Computed values

r2SCAN meta-GGA run on tetragonal ordered W0.5Mo0.5Si2 [No. 123] finished: ρ_calc = 8.11 g/cm³, energy above the convex hull of competing phases = 0 meV per atom, cohesive energy E_c = 5.76 eV/atom, total DOS at the Fermi energy = 0.07 per eV per atom
r2SCAN meta-GGA run on Li4Tb3Sn4 [Immm] finished: ρ_calc = 6.63 g/cm³, energy above the convex hull of competing phases = -16 meV per atom, total DOS at the Fermi energy = 0.23 per eV per atom
r2SCAN meta-GGA run on tetragonal YZnSn2 [No. 129] finished: ρ_calc = 7.00 g/cm³, energy above the convex hull of competing phases = 32 meV per atom, cohesive energy E_c = 3.51 eV/atom, total DOS at the Fermi energy = 0.39 per eV per atom
r2SCAN meta-GGA run on rhombohedral Ti3Co4Cu [No. 166] finished: ρ_calc = 7.35 g/cm³, energy above the convex hull of competing phases = 29 meV per atom, cohesive energy E_c = 4.88 eV/atom, total DOS at the Fermi energy = 0.43 per eV per atom
r²SCAN+rVV10 run on monoclinic CsCuPdS5 [No. 11] finished: ρ_calc = 4.22 g/cm³, energy above the convex hull of competing phases = -7 meV per atom, cohesive energy E_c = 3.65 eV/atom
HSE06+D3 run on tetragonal Pb9TiO11 [No. 75] finished: ρ_calc = 9.37 g/cm³
r2SCAN meta-GGA run on trigonal LaAl2Si2 [No. 164] finished: ρ_calc = 3.80 g/cm³, energy above the convex hull of competing phases = -6 meV per atom, cohesive energy E_c = 4.55 eV/atom, total DOS at the Fermi energy = 0.36 per eV per atom
r²SCAN+rVV10 run on tetragonal Cd2SnSiAs4 [No. 82] finished: ρ_calc = 5.41 g/cm³, cohesive energy E_c = 3.08 eV/atom
r2SCAN meta-GGA run on Pr2InGe2 [P4/mbm] finished: ρ_calc = 7.08 g/cm³, energy above the convex hull of competing phases = -28 meV per atom, total DOS at the Fermi energy = 0.41 per eV per atom
r2SCAN meta-GGA run on ilmenite MgSnO3 finished: ρ_calc = 5.63 g/cm³, energy above the convex hull of competing phases = 9 meV per atom, cohesive energy E_c = 4.99 eV/atom
r²SCAN+rVV10 run on monoclinic CsBiCl4 [No. 15] finished: ρ_calc = 3.83 g/cm³, energy above the convex hull of competing phases = 41 meV per atom, cohesive energy E_c = 3.07 eV/atom
r²SCAN+rVV10 run on Hg3Te2Se [Cc] finished: ρ_calc = 7.92 g/cm³, energy above the convex hull of competing phases = 13 meV per atom, cohesive energy E_c = 1.84 eV/atom, total DOS at the Fermi energy = 0.01 per eV per atom
r2SCAN meta-GGA run on trigonal Ca5Nb4O15 [No. 165] finished: ρ_calc = 4.46 g/cm³, energy above the convex hull of competing phases = 62 meV per atom, cohesive energy E_c = 6.43 eV/atom
r2SCAN meta-GGA run on monoclinic AgAuO2 [No. 14] finished: ρ_calc = 9.67 g/cm³, energy above the convex hull of competing phases = -45 meV per atom, cohesive energy E_c = 3.22 eV/atom
r²SCAN+rVV10 run on cubic Sn6GeO8 [No. 216] finished: ρ_calc = 5.32 g/cm³, energy above the convex hull of competing phases = 74 meV per atom, cohesive energy E_c = 4.66 eV/atom
r2SCAN meta-GGA run on cubic Li2MgAg [No. 216] finished: ρ_calc = 3.45 g/cm³, energy above the convex hull of competing phases = 7 meV per atom, cohesive energy E_c = 2.08 eV/atom, total DOS at the Fermi energy = 0.38 per eV per atom